DFT results

| formula | system | theory | remark | result |
|---|---|---|---|---|
| thermal ALD of Ir on Ir(111) from Ir(MeCp)(cod), then O2, then NH3 | doses: 10 Pa for 2 s then 100 Pa for 10 s then 100 Pa for 10 s, with 5 s purges, cod: 1,5-cyclooctadiene | a mean-field microkinetic model on r2SCAN+rVV10//rev-vdW-DF2 (worse than guessing on published processes) | this model missed its lab check; the model has no sink for the precursor's carbon, so any that stays limits growth; no growth of Ir, with solid C favoured; that may be false, as this functional puts deposition too far uphill | net growth per cycle (GPC) of Ir at 200 °C 0.00 atoms/nm² |
| Ir(acac)3–purge–SiH₃N(CH₃)₂–purge sequence for thermal ALD of IrSi on the Si-terminated IrSi(011) substrate (lattice constants b < a < c) | doses: 10 Pa for 2 s then 100 Pa for 10 s, with 5 s purges, acac: acetylacetonate | a mean-field microkinetic model on RPBE//rev-vdW-DF2 (worse than guessing on published processes) | this model missed its lab check; growth from the precursor alone may be false; the model has no sink for the precursor's carbon, so any that stays limits growth; no growth of IrSi; that may be false, as this functional puts deposition too far uphill; not yet steady | net growth per cycle (GPC) of Ir at 100 °C 0.00 atoms/nm²; net growth per cycle (GPC) of Si at 100 °C 0.00 atoms/nm² |